r²SCAN-D4//ωB97X-D3(BJ) predicts that the reactant complex of the gas-phase protolysis WOCl4 + (CH3)2NNH2 → WO(CH3N(CH3)NH)Cl3 + HCl (singlet) (remark: not checked against measurements) has a 298 K enthalpy referenced to the isolated reactants of -87.2 kJ mol⁻¹. r²SCAN+rVV10 with PBEsol's Born charges and ε∞ predicts that rutile TiO2 with 1 Mg for Ti and 1 O vacancy in 8 formula units (lowest arrangement found, (101) film clamped to the lattice of IrO2, space group P1, the ideal rutile cell's axes, single domain at 0 K and fixed strain) (remark: this method missed its lab check; for one orientation of the dopants; undoped rutile TiO2 comes out much too soft) has a large-signal out-of-plane permittivity over ±1 MV/cm of 77.6, an induced OOP polarization at 1 MV/cm (dielectrically stiffer sense) of 6.69 μC/cm² and a dielectric energy storage density under 1 MV/cm perpendicular to the film for the stiffer field sign of 3.27 J/cm³. PBE0-D3(BJ)//ωB97X-D3(BJ) gives the gas-phase reaction Mo(N(CH3)2)4 + cyclo[CH2SiH2CH2SiH2] → Mo(CH2SiH2CH2SiH2N(CH3)2)(N(CH3)2)3 (second reactant: a molecular model of a carbosilane ring of two Si; surface modeled: a low-k organosilicate) (remark: not checked against measurements) a ΔH of reaction at 298 K of -61.8 kJ mol⁻¹. PBE0-D3(BJ) gives gaseous Zr(SMe)4 a dipole moment of 1.06 D, an orbital energy of the HOMO of -6.85 eV, a calculated E_LUMO − E_HOMO of 4.92 eV, a ZPE of 407.3 kJ mol⁻¹, a S°_298 of 572 J/(mol K) and a wavenumber of the strongest IR-active mode in the harmonic approximation of 400 1/cm. r²SCAN (VASP) gives N on As's site at the extrinsic stacking fault on (111) in GaAs (F-43m, no. 216) (charge 0) (remark: not checked against measurements) a segregation energy at the site closest to the fault plane (negative = bound) of 0.020 eV, a minimum segregation energy among sites near the fault, negative if attractive of 0.011 eV and a change in the fault energy per 1% of sites (of the As sites, estimated for a dilute random solution) of -0.7 mJ/m². optB88-vdW//rev-vdW-DF2 gives the elementary step BH3* + F* → BH2* + HF* on Ir(111) (remark: not checked against measurements) an energy change of the surface reaction, each species adsorbed on its own of 0.10 eV. optB88-vdW//r²SCAN+rVV10 gives the reaction SiPh(OMe)3 → C9H13O3Si* + H* (by C-H scission, with the H going to the surface's N; SiPh(OMe)3 = trimethoxy(phenyl)silane) on bare TiN(100) slab (1.16 nm² cell) (remark: r2SCAN+rVV10 missed its lab check on barriers) a TS energy relative to separated reactants of -0.83 eV. GGA-PBEsol predicts that TiO2 (anatase, 8 f.u.) with 2 of the Ti sites occupied by Pb and 2 of the O sites vacant (lowest arrangement found, stress-free, space group P-1) (remark: not checked against measurements; the anatase cell is probably only metastable) has an effective CN of Pb atoms of 5.2, a maximum Pb displacement from the ideal position of 0.81 Å and a maximum O displacement from the ideal position of 1.55 Å. HSE06 on r²SCAN+rVV10 geometries predicts that HfO2 (polar orthorhombic Pca2₁) doped with Sr on 3.12% of the cation sublattice and charge-balanced by vacancies on 1.56% of O sites ((111) film at -2% biaxial strain, one quasi-random Hf31SrO63 cell, uniform polarization reversal through the tetragonal structure) (remark: not checked against measurements; the tetragonal structure is distorted) has an activation barrier for ferroelectric switching of 45.0 meV per formula unit. CCSD(T)//ωB97X-D3(BJ) gives the gas-phase dissociative ionization e⁻ + AlBrI2 → AlBrI + I⁺ + 2 e⁻ (remark: not checked against measurements) an Eth (thermochemical, 0 K) of 13.60 eV. r²SCAN + dilute-defect thermodynamics predicts that interstitial Ni in Ni2Al3 (P-3m1) (in an open site, not as a dumbbell, lowest such form found) (remark: not checked against measurements) has an effective defect formation energy E_f,eff from the local Arrhenius slope of concentration at 300 °C, stoichiometric compound of 0.57 eV, an effective formation energy at 300 °C with 0.2 at.% excess Al of 0.91 eV and an effective formation energy at 300 °C with 0.2 at.% excess Ni of 0.00 eV. dielectric-dependent range-separated hybrid r²SCAN predicts that Cr on W's site beside O on Se's site in free-standing monolayer 2H-WSe2 (remark: such values missed their lab check) has a (0/−) charge transition level above the VBM of 1.61 eV, a (0/−) charge transition level below the CBM of 0.96 eV, an ε(0/-1) − E_vac of -4.15 eV, a (−/2−) charge transition level above the VBM of 2.77 eV, a (−/2−) charge transition level below the CBM of -0.20 eV and an ε(-1/-2) − E_vac of -2.99 eV. r²SCAN ΔSCF on r²SCAN+rVV10 geometries gives a C atom (bonded to 3 H and C) of intact adsorbed MeCHO on pristine Mo(110) (coverage 0.89 per nm²) an EB(C 1s) (EF = 0, calibrated to one experimental line) of 284.69 eV. r²SCAN predicts that a Zn atom (bonded to 3 O; to 4 O without the defect; 1.71 Å from the defect) at an O vacancy (charge 0; the missing O was bonded to 3 In and 1 Zn; nearest metals Zn at 1.7 Å, In at 1.8 Å, In at 2.2 Å, In at 2.6 Å and Zn at 3.5 Å) in a-InGaZnO (In:Ga:Zn = 2:1:1) (remark: such values missed their lab check; a learned potential made the glass; the sign means little, as η is near 1) has an electric quadrupole interaction constant C_Q(⁶⁷Zn) of 15.8 MHz and an EFG tensor asymmetry of 1. scalar-relativistic LDA gives an isolated pair of neutral F and Y atoms (lowest electronic state found, head-on collision, by centre-of-mass energy) (remark: not checked against measurements) a r_min(E = 1 eV) of 1.362 Å, a r_min(E = 3 eV) of 1.326 Å, a r_min(E = 10 eV) of 1.231 Å, a r_min(E = 30 eV) of 1.073 Å, a r_min(E = 100 eV) of 0.856 Å and a r_min(E = 300 eV) of 0.659 Å. r²SCAN predicts that an In atom (bonded to 5 O; to 6 O without the defect; 2.60 Å from the defect) at an O vacancy (charge +2; the missing O was bonded to 3 In and 1 Ga; nearest metals Ga at 2.2 Å, In at 2.2 Å, In at 2.3 Å, In at 2.6 Å and Ga at 3.4 Å) in amorphous InGaZnO4 (remark: such values missed their lab check, which had only other elements; a learned potential made the glass; the sign means little, as η is near 1) has a quadrupole coupling constant C_Q of ¹¹⁵In of 293 MHz and an EFG tensor asymmetry of 0.90.